Simulation summary

| crystal | space group | case | method | computed energy separation between the highest filled and lowest empty states [eV] |
|---|---|---|---|---|
| SnGeSTe | Pm | neutral missing Ge atom, 32-atom cell | HSE06 | 0.000 |
| Sc2In3GaN6 | Pm | neutral missing N atom (next to 5 In and 1 Sc), 24-atom cell | PBEsol | 0.000 |
| La2Ti2SiO9 | C2/m | In at the Ti position (site 1 of 2), 1 in 4 | PBEsol | 0.000 |
| stannite copper zinc germanium selenide | - | - | HSE06 | 0.846 |